compound  symmetry  case  method  remark  result
Pb₅ZnSeTe₅  No. 156  -  GGA-PBEsol  doubtful: the gap is so narrow that the bands may be inverted  hole eff. mass (directional harmonic avg.) 0.214 m_e
KAuCdS2  P2/c  -0.5% uniaxial strain along [100]  GGA-PBEsol  -  hole eff. mass (directional harmonic avg.) 0.879 m_e; strain-induced change in total energy 0.061 meV/atom; uniaxial stress (tension positive) -0.117 GPa
Ar  Fm-3m  at 4 GPa  r2SCAN+rVV10  doubtful  hole eff. mass (directional harmonic avg.) 1.530 m_e
LiNbRhTl  No. 216  -  rSCAN  -  hole eff. mass (directional harmonic avg.) 0.327 m_e
C₉H₈BrNS  No. 2  -  vdW-DF-C09  doubtful  hole eff. mass (directional harmonic avg.) 3.109 m_e
Li₂MgCdN₂  No. 160  -  mTASK  -  hole eff. mass (directional harmonic avg.) 0.652 m_e
C₃BrN  No. 11  8 GPa  PBEsol+D3  -  hole eff. mass (directional harmonic avg.) 0.745 m_e
Mg₄SnSiO₈  No. 156  +2% uniaxial deformation along [11̄00], cell otherwise fixed  GGA-PBEsol  -  hole eff. mass (directional harmonic avg.) 3.344 m_e; strain-induced change in total energy 1.669 meV/atom; uniaxial stress (tension positive) 2.512 GPa
hexagonal tungsten trioxide  No. 191  sheared by +2.25% between the [11̄00] and [0001] axes  GGA-PBEsol  doubtful  hole eff. mass (directional harmonic avg.) 1.864 m_e
FrCsNaSb  No. 164  -  TASK  doubtful  hole eff. mass (directional harmonic avg.) 3.020 m_e
Cs2SnF2Br4  C2/m  -  GGA-PBEsol  doubtful  hole eff. mass (directional harmonic avg.) 1.170 m_e
MgHg₄Zn₂Se₇  No. 44  -  r²SCAN  doubtful: the gap is so narrow that the bands may be inverted  hole eff. mass (directional harmonic avg.) 0.095 m_e